[r²SCAN+rVV10] hexagonal Pd2BiTe (P-6m2): elastic shear modulus = 27 GPa, Young's modulus of elasticity = 76 GPa